First-principles data

Within LAK on r²SCAN geometries, a Ga atom (bonded to 4 O; 3.64 Å from the defect) at an O vacancy (charge +2; the missing O was bonded to 1 In and 2 Ga; nearest metals Ga at 2.1 Å, Ga at 2.3 Å, In at 3.2 Å, In at 3.4 Å and Ga at 3.5 Å) in amorphous 1:2:1 indium-gallium-zinc oxide (remark: such values missed their lab check; a learned potential made the glass; the structure isn't a minimum in HSE06; includes a lasting rearrangement of the glass; the sign means little, as η is near 1) is found to have a NQCC C_Q for Ga-71 of 16.3 MHz.
Within PBEsol, diffusion of the interstitial H along the Σ5 (310)[001] symmetric tilt grain boundary in L12 Al3Sc (remark: not checked against measurements) is found to have a migration barrier along [001] of 0.32 eV, a migration barrier along [1$\bar{3}$0] of 0.78 eV, a lowest activation energy for migration along the boundary minus that in the bulk of 0.12 eV and a migration barrier in the easiest direction minus the bulk's, plus the segregation energy of -0.59 eV.
a single bromine atom in place of Ti in the top plane of the Si/Ti-terminated C54 TiSi$_2$ (131) surface (indexed with a < b < c, Br off-site after relaxation) was studied in BEEF-vdW on rescaled rev-vdW-DF2 geometries (remark: the same calculation in rev-vdW-DF2 missed its lab check on pure metals; metastable, as the impurity lies lower away from the site; reference state: a host atom moved far off its site; reference state: metastable, as a structure with a displaced host atom lies lower), where its segregation energy relative to the equivalent site 4.6 Å below the surface (negative if this site is favored) equals -5.36 eV.
Within LAK on r²SCAN geometries, a Zn atom (bonded to 5 O; 3.60 Å from the defect) at an O vacancy holding two H (charge 0; as two H on metals; the missing O was bonded to 1 In and 2 Zn; nearest metals Zn at 1.9 Å, In at 2.1 Å, Zn at 2.1 Å, Zn at 2.8 Å and Zn at 3.0 Å) in amorphous 5:1:6 indium-gallium-zinc oxide (remark: such values missed their lab check; a learned potential made the glass; includes a lasting rearrangement of the glass) is found to have a ⁶⁷Zn quadrupole coupling constant (C_Q) of 13.1 MHz.
Within HSE06 on r²SCAN geometries, an H atom (of a hydroxyl; nearest O at 0.992 and 1.73 Å; its O has In at 2.13 Å (which has 6 O), In at 2.16 Å (6 O)) at interstitial H (charge +1; as a hydroxyl; nearest metals In at 2.6 Å, In at 2.7 Å, In at 3.0 Å, In at 3.1 Å and In at 3.1 Å) in amorphous ternary oxide containing indium and zinc in a mole ratio of 2 to 1 (remark: such values missed their lab check, which had only other elements; a learned potential made the glass; includes a lasting rearrangement of the glass) is found to have a C_Q(²H) of 0.215 MHz and a η (EFG) of 0.05.
The reaction Si-O + HCl → Si-Cl + H-O of one molecule with one Si-O bond in vitreous Zn$_2$SiO$_4$ (single site picked for low TS energy, d(Si–O) = 1.61 Å, attacked Si coordination 4 O, leaving O coordination 1 Si + 2 Zn, angles to the bond at that O = 100°, 163°) was studied in r²SCAN+rVV10 (remark: this method missed its lab check on reaction energies; a learned potential made the glass; other bonds change too; the search is unsure in glasses with a metal; the molecule splits at another bond first), where its reaction energy relative to the gas-phase molecule and the pristine glass (negative = exothermic) equals 0.66 eV.
The Be-vacancy pair (BeGa–VO) in β-Ga$_2$O$_3$ [C2/m] (+1 charge state, on the oxygen site coordinated by 3 Ga at 1.84 to 1.94 Å and the gallium site coordinated by 4 O at 1.84 to 1.87 Å) was studied in r2SCAN, where its O Bader charge averaged over 2 atoms located 1.9 Å from the center of the defect equals -1.43 e, its net Bader charge of one oxygen atom located 2.2 Å from the centre of the defect equals -1.45 e, its Ga Bader charge averaged over 2 atoms located 3.0 Å from the center of the defect equals 1.92 e, its Ga Bader charge averaged over 2 atoms located 3.1 Å from the center of the defect equals 1.94 e, its O Bader charge averaged over 2 atoms located 3.1 Å from the center of the defect equals -1.29 e and its net Bader charge of one oxygen atom located 3.7 Å from the centre of the defect equals -1.30 e.
Within PBEsol ΔSCF on HSE06 geometries, a Si atom (bonded to 4 N at 1.68 to 1.85 Å; 2.4 Å from the defect's centre; 1.6 Å into the amorphous Si3N4 from the interface at the N face (000-1) of Al0.25Ga0.75N) at an N vacancy (charge +3; 0.8 Å into the Al0.25Ga0.75N from the interface at the N face (000-1) of Al0.25Ga0.75N) in a stack of Si$_3$N$_4$ on polar-face Al$_{0.25}$Ga$_{0.75}$N (remark: atoms' shifts narrowly missed their lab check; one small model of the interface; a final state kept from drawing electrons into an empty level; the frozen core made Si's shifts 12% too large in test molecules) is found to have a Si 2p BE shift (reference: mean peak position inside the amorphous Si$_3$N$_4$, defect absent) of 1.50 eV, a Si 2p core-level shift in the initial-state approximation, relative to the average for atoms inside the amorphous Si$_3$N$_4$ in the absence of the defect of 1.62 eV and a core-hole screening part of the silicon 2p XPS peak shift from the mean position inside the defect-free amorphous Si$_3$N$_4$ layer of -0.12 eV.
The Be-H pair ($\mathrm{Be_{B}}$–$\mathrm{H_{i}}$) in BN [F$\bar{4}$3m] (charge -1, spin 1/2, about C3v symmetry, nucleus: B with 4 N at 1.54 to 1.59 Å and 1 H at 1.62 Å, 1.62 Å from the atom with the most spin, mean of 3 alike) was studied in DD-PBE0 on HSE06 geometries (remark: this charge is never the stable one), where its isotropic ¹¹B hyperfine coupling constant equals 1.30 MHz, its ¹¹B anisotropic hyperfine constant b (A∥ = a + 2b) equals 2.52 MHz, its ¹¹B quadrupolar coupling constant C$_Q$ equals -0.48 MHz and its integrated spin magnetization in the atom's Voronoi volume equals 0.005 electrons.
a bilayer of GaSe-type Ga2SSe (Se-Ga-Ga-S from the bottom) on GaSe in AbbA CbbC stacking (site order bottom to top, uppercase = anion, coherently strained layers) was studied in rev-vdW-DF2 (remark: not checked against measurements), where its electrostatic potential jump from the vacuum below to the vacuum above equals -264.6 mV, its interlayer shear mode of rigid layers equals 13.9 cm-1 and its ω$_{LBM}$ (rigid layers) equals 25.0 cm-1.
A Zn atom (bonded to 5 O at 1.93 to 2.41 Å) in amorphous ternary oxide containing indium and zinc in a mole ratio of 1 to 3 (pristine, quenched model 6) was studied in r²SCAN with semicore states (remark: such values missed their lab check; a learned potential made the glass), where its ⁶⁷Zn quadrupole coupling constant (C_Q) equals -26.5 MHz.
Within ωB97M-V/SMD//B3LYP-D4 with no outer waters and a literature proton hydration energy, [Mn(C$_2$H$_8$N$_2$)(H$_2$O)$_4$]²⁺ = [Mn(C$_2$H$_8$N$_2$)(OH)(H$_2$O)$_2$]⁺ + H$_2$O + H⁺ (aqueous) (ligand, in any protonation state: ethylenediamine) (remark: this method missed its lab check; the method's mean absolute error on like measurements is 4.1 log units) is found to have an acid ionization constant (pK_a) at 25 °C of 10.1 and a ΔG° of reaction at 25 °C of 57.8 kJ mol⁻¹.
Within rev-vdW-DF2, hydrogen transfer to the surface (AlH(CH$_3$)$_2$* → Al(CH$_3$)$_2$* + H*) on Al-terminated RuAl(100) with an initial Al adatom density of 14.9 nm⁻² (surface cell area 1.07 nm²) (remark: the barrier may be too high, as the path starts above the reactants' lowest state; the layer is metastable) is found to have a breaking Al-H bond distance at the TS of 2.48 Å, an absolute value of the transition-state imaginary frequency, frozen slab of 125 cm-1, a net charge on the adsorbate at the saddle point (Bader partitioning) of -0.43 e and a ΔZPE‡ (forward) of -0.05 eV.
wurtzite-structure GaN with 4.17% of its cation sites occupied by Fe (stress-free, single Ga$_{46}$Fe$_2$N$_{48}$ special quasirandom structure, collective polarization reversal through the hexagonal-BN-like intermediate) was studied in PBEsol (remark: not checked against measurements), where its polarization switching barrier equals 446.5 meV per formula unit and its energy of the polarization-reversed state with respect to the starting state, for a fixed dopant arrangement equals 0.0 meV per formula unit.
the breaking of the Al-O bond in a cluster model of Al$_2$O$_3$, Al(OH)F(H$_2$O)-OAl(OH)$_2$(H$_2$O), on reaction with HF in the aqueous phase (3 additional explicit H₂O, etchant at 1 mol L⁻¹, path starting with binding of the new group at the metal center) was studied in ωB97M-V/C-PCM//B3LYP-D4 (remark: this method missed its lab check; includes the metal's uptake of water; the metal may hold too few waters; forms with a further bridge, which can be much lower, were left out), where its G(TS1) − G(separated reactants) for Al–F formation at 25 °C equals -15.5 kJ mol⁻¹.
Ti$_{45}$N$_{30}$O$_{25}$ in amorphous form (prepared by the melt-quenching technique) was studied in r²SCAN on PBEsol geometries (remark: a learned potential made the glass), where its approximate Ti contribution to the projected density of states at the Fermi level equals 92 %, its approximate N contribution to the projected density of states at the Fermi level equals 4 % and its approximate O contribution to the projected density of states at the Fermi level equals 4 %.
gaseous Mo(NtBu)2H2 (name: bis(tert-butylimido)dihydridomolybdenum) was studied in binary-encounter-Bethe (BEB) theory on G0W0 levels//ωB97X-D3(BJ) (remark: not checked against measurements), where its peak electron-impact total ionization cross section (TICS) equals 33.9 Å² and its peak position of the electron-impact ionization cross section equals 72 eV.
Within HSE06+D3(BJ)//r²SCAN+rVV10, a 6-atom Fe cluster on bare rutile TiO2(110) (unreacted with the surface) (remark: the same calculation in r2SCAN+rVV10 missed its lab check; the program warned about an electronic state; depends on the slab's thickness; the flat form isn't level) is found to have an energy of the non-flat (heaped or upright) geometry referenced to the flat-lying geometry of -0.02 eV.
Within r²SCAN+rVV10 + harmonic transition-state theory on rescaled r²SCAN geometries and vibrations, interstitial N ($\mathrm{N_{i}}$) diffusion in Al$_3$Ni$_2$ [P$\bar{3}$m1] (direction of maximum diffusivity, lying in (001), in 1 bar NH$_3$ + 1 bar H$_2$, extrapolated from the dilute limit ignoring compound formation) (remark: not checked against measurements; the lowest interstitial has a host atom off its site, which may take a high barrier to reach; in the undisturbed crystal it would dissolve less, bind to vacancies more strongly and perhaps move faster; the barrier within one plane is at rougher settings; one hop wasn't confirmed by a DFT saddle, so a barrier may be higher; reaching this path from the most stable site may cost more) is found to have a log10 permeability in atoms/(m·s) at 100 °C of -2.8, a log10 permeability in atoms/(m·s) at 400 °C of 8.7 and a log10 permeability in atoms/(m·s) at 800 °C of 14.3.
gaseous NbCl4(OiPr)⁺ (doublet, cation of: tetrachloro(isopropoxo)niobium) was studied in ωB97X-D3(BJ) (remark: the ion is at best metastable), where its highest Hirshfeld spin population among the chlorine atoms equals 0.50 and its Hirshfeld spin population of the OiPr group equals 0.00.
Within r²SCAN+rVV10, diffusion of oxygen in bulk ruthenium (remark: the same calculation in r2SCAN missed its lab check) is found to have an energy of substitutional O above the most favourable O configuration there of 0.34 eV and an energy of the O interstitial relative to the lowest-energy O configuration there of 0.00 eV.
Within r²SCAN+rVV10, the band of the Si-O stretch of OH bonded to Si (2 modes per cell) at the reacting site before the step Hf-O-H* + SiH(NMe2)3 → Hf-O-SiH(NMe2)2* + HNMe2 (earlier: HfCl4 binds at O-H and loses Cl as HCl, then H2O replaces the grafted group's Cl with OH, releasing HCl (three times)) on Q³ α-cristobalite SiO$_2$(101) surface (4.9 SiOH nm⁻²) (cell area 1.6 nm²) (remark: not checked against measurements) is found to have an infrared intensity I$_⊥$ (per cell, field perpendicular to the surface plane) of 110 km/mol.
Within rev-vdW-DF2, MoI$_4$ adsorbed on Mo(110) already carrying 23.2 B adatoms per square nanometre (surface cell area 1.12 nm²) is found to have a d$_{min}$(Mo–B), adsorbate Mo to surface B of 2.31 Å, a shortest Mo_ads–Mo_surf distance of 3.10 Å, a d$_{min}$(I–B), adsorbate I to surface B of 2.28 Å and a maximum Mo–I bond distance in the adsorbate of 2.92 Å.
Ta migration by the vacancy mechanism in Ti2AlN [P63/mmc] (on Al's site, paired with a vacancy of Al) was studied in RPBE on r²SCAN geometries (remark: not checked against measurements; activation energies built on it missed their lab check), where its E$_m$ in the (001) plane equals 0.86 eV and its peak energy of the highest impurity–vacancy exchange step, measured from the most strongly bound impurity–vacancy pair equals 0.86 eV.
Within r²SCAN molecular dynamics, one impact of a neutral 25 eV Cl atom on surface-fluorinated monoclinic HfO$_2$($\bar{1}$11) (F areal density 18.3 nm⁻²) (target at 0 K, bombarded at normal incidence, line of incidence 1.14 Å from F (1.0 Å above the surface) and 1.30 Å from Hf (0.5 Å deep), depth zero at the highest host atom, negative on the vacuum side) (remark: one trajectory, not a mean) is found to have a potential energy gained by the system at time 252.4 fs of 10.74 eV and a potential energy gained by the system at time 378.1 fs of 7.82 eV.
Within one-shot HSE06 on r²SCAN+rVV10 orbitals and geometries, the 6-cation-layer rutile (P42/mnm) TiO$_2$(110) slab in vacuum (2×1 cell, bare, 1 Al_Ti + 1 H_i per 38 Å² cell, dopants in the second cation layer) (remark: not checked against measurements; one-shot gaps come out too wide in this compound; the k-mesh can miss a band edge) is found to have an electron affinity (E$_{vac}$ − E$_C$), near-dopant face of 4.45 eV, an EA (far face) of 4.37 eV and a calculated band gap E$_g$ (counting any surface states) of 3.95 eV.
Within r²SCAN-D4//ωB97X-D3(BJ), the reactant complex of the gas-phase ligand exchange SnHCl + BH3 → SnH2 + BH2Cl (singlet) (remark: not checked against measurements) is found to have a ΔH_298 with respect to the isolated reactants of -164.9 kJ mol⁻¹.
Within r2SCAN, layered hexagonal (held flat) AlN with Ca on 4.17% of the cation sites and Sn on 4.17% of the cation sites (stress-free, one quasi-random Al44Ca2Sn2N48 cell) (remark: not checked against measurements) is found to have an a-axis length of 3.336 Å and a c lattice parameter of 4.221 Å.
Within r²SCAN+rVV10, the reaction H2O(g) + Cl* → OH* + HCl(g) (exchange with a surface group; the molecule's H atom bonds to the surface group's Cl atom, and the rest of the molecule stays on the surface) at a surface Al atom on otherwise adsorbate-free AlN(10$\bar{1}$0) surface (H* on an N next to the site, 1.23 nm² cell) is found to have a change in zero-point energy on adsorption, before reaction of 0.00 eV and a ZPE correction to the reaction energy, separated reactants → separated products of -0.07 eV.
the gas-phase oxidative addition Rh(CH2CHCH2)(CO) + CH3OH → RhH(CH2CHCH2)(CH3O)(CO) was studied in PBE0-D3(BJ)//ωB97X-D3(BJ) (remark: the same calculation in ωB97M-V missed its lab check on activation energies), where its singlet TS enthalpy relative to isolated reactants (T = 298 K) equals 40.6 kJ mol⁻¹.
Within RPBE on rescaled r²SCAN geometries, a free-standing 1.13 nm thick (100) film of HfN [Fm-3m] (5 atomic layers, 300 K, current along [011]) (remark: not checked against measurements) is found to have a G$_{ball}$/W of 13.8 G₀/nm, a G$_{ballistic}$/A of 0.939 ×10¹⁵ S/m², an area-normalized ballistic conductance relative to bulk of 0.830 and a conductivity relative to bulk at the same constant relaxation time of 0.707.
CoCp2 adsorbed on bare In0.5Ga0.5As(110) (molecularly adsorbed at 0.69 per nm²) was studied in r²SCAN+rVV10 (remark: the alloy is an ordered stand-in), where its q$_{ads}$ (Bader, net) equals 0.14 e, its vacuum level shift upon adsorption equals -0.95 eV and its magnitude of the net Hirshfeld spin moment on the adsorbate equals 0.86 μB.